Simulation summary

According to r2SCAN, an O atom (bonded to 2 In and 2 Ga; 3.19 Å from the defect) at interstitial H (charge +1; as a hydroxyl; nearest metals In at 2.3 Å, Ga at 2.4 Å, In at 2.5 Å, Ga at 2.6 Å and Ga at 2.9 Å) in am-InGaZnO<sub>4</sub> (remark: not checked against measurements; a learned potential made the glass; without the cell's charged background, about 0.2 eV higher per unit of positive charge; with the core hole its sign may differ) has an initial-state O 1s core-level binding energy shift relative to the O average in the defect-free film of 0.30 eV and an initial-state O 1s core-level shift (CLS) from the same atom's binding energy in the pristine structure of 0.11 eV.